DFT results

Q: What does DFT-PBE give for the La-Hg compound LaHg$_3$ [P6$_3$/mmc]?
A: The total magnetic moment per atom is 0.00 μ_B/atom.

Task: estimate the r²SCAN+rVV10 result for CdPbPo2 [P3m1].
Answer: total magnetic moment per atom 0.00 μ_B/atom

Task: estimate the DFT-r2SCAN result for Mo$_2$GaC MAX phase [P6$_3$/mmc].
Answer: total magnetic moment per atom 0.00 μ_B/atom

Q: What does DFT-r2SCAN give for La$_2$Al$_3$I$_{12}$Cl$_3$ [R3]?
A: The total magnetic moment per atom is 0.00 μ_B/atom.